| Compound | Theory | Ev(first layer) - Ev(second layer) [eV] | Calculated energy gap of the first layer [eV] | Calculated energy gap of the second layer [eV] |
|---|---|---|---|---|
| Zn₀.₆₂₅Cd₀.₃₇₅S₀.₅₆₂₅Se₀.₄₃₇₅/In₀.₁₂₅Al₀.₈₇₅As₀.₆₈₇₅P₀.₃₁₂₅ heterojunction on GaAs(110) | HSE06 + spin-orbit coupling | -0.675 | 2.27 | 1.99 |